First-principles data

Crystal  Symmetry  Case  Functional  Remark  Result
In2SeS  R3m, No. 160  -  DFT-LDA  doubtful: the gap is so narrow that the bands may be inverted  hole mass (harmonic mean over directions) 0.090 m_e
TiZrSrBaO6  F-43m, No. 216  -  PBE+U  doubtful  hole mass (harmonic mean over directions) 1.218 m_e
CuI  P3m1  sheet, 1 layer  PBE+D3(BJ)  -  hole mass (harmonic mean over directions) 0.540 m_e
TaVP2O10  Cm  -  MS2  doubtful  hole mass (harmonic mean over directions) 2.171 m_e
TaLaMg2O6  R-3, No. 148  -  GGA-PBEsol  doubtful  hole mass (harmonic mean over directions) 1.676 m_e
WMoSe2Te2  -  sheet  r2SCAN meta-GGA  -  hole mass (harmonic mean over directions) 0.607 m_e
In2Sc4AlYN8  C2/m, No. 12  -  r2SCAN meta-GGA  -  hole mass (harmonic mean over directions) 0.517 m_e; energy of mixing from YSc2InN4 and AlSc2InN4 in the P2/m structure 31.32 meV/atom
Al2AsSb  R3m, No. 160  -  r2SCAN meta-GGA  -  hole mass (harmonic mean over directions) 0.227 m_e
Nb2Y5LaO14  C2/m, No. 12  -  GGA-PBE  -  hole mass (harmonic mean over directions) 1.999 m_e
SnGeSi6O16  Immm  -  GGA-PBEsol  -  hole mass (harmonic mean over directions) 1.299 m_e; energy of mixing from GeSi3O8 and SnSi3O8 in the Cmmm structure 6.635 meV/atom
Ge2SeTe  Cm, No. 8  -  r2SCAN meta-GGA  doubtful  hole mass (harmonic mean over directions) 0.223 m_e
Li2SeO4  P2_1/c, No. 14  -  r2SCAN+rVV10  doubtful  hole mass (harmonic mean over directions) 6.522 m_e
Sr3CaSe4  Pm-3m  -  DFT-LDA  -  hole mass (harmonic mean over directions) 0.361 m_e
HgZn3TeSe3  Cm  -  r2SCAN meta-GGA  -  hole mass (harmonic mean over directions) 0.247 m_e; energy of mixing from HgZn3Se4 and HgZn3Te4 in the Cm structure 16.42 meV/atom
Al4Ga2InScP8  Pm, No. 6  -  GGA-PBEsol  -  hole mass (harmonic mean over directions) 0.384 m_e; energy of mixing from InGaAl2P4 and ScGaAl2P4 in the Pm structure -0.023 meV/atom
Cd4SSeTe2  Pmm2, No. 25  -  WC  -  hole mass (harmonic mean over directions) 0.126 m_e
BiSbS2Br2  Pmn2_1, No. 31  -  PBE+D4  -  hole mass (harmonic mean over directions) 0.836 m_e
NbTaNa2O6  R3, No. 146  -  RPBE  doubtful  hole mass (harmonic mean over directions) 3.445 m_e
K5Ba2Sb3  I4/mmm  -  PBE+D4  -  hole mass (harmonic mean over directions) 0.541 m_e; highest zone-centre vibration of the computed cell 128.9 cm⁻¹
Al3GaInAs5  Imm2, No. 44  -  PBEsol+D3(BJ)  -  hole mass (harmonic mean over directions) 0.173 m_e
CdZnSiS4  Imma  -  GGA-PBE  -  hole mass (harmonic mean over directions) 1.173 m_e; shear modulus (Hill average) 25.12 GPa; Young's modulus (Hill average) 67.62 GPa; highest zone-centre vibration of the computed cell 413.5 cm⁻¹; Poisson's ratio (Hill average) 0.346; longitudinal speed of sound in a polycrystal 5.172 km/s
tungstenite (WS2)  P6_3/mmc, No. 194  sheet, 2 layers  r2SCAN meta-GGA  -  hole mass (harmonic mean over directions) 0.952 m_e
NaO3Br  P2_13, No. 198  -  GGA-PBEsol  -  hole mass (harmonic mean over directions) 3.566 m_e
ZnHgCdS3  Imm2, No. 44  -  DFT-LDA  -  hole mass (harmonic mean over directions) 0.186 m_e; shear modulus (Hill average) 21.56 GPa; Young's modulus (Hill average) 58.90 GPa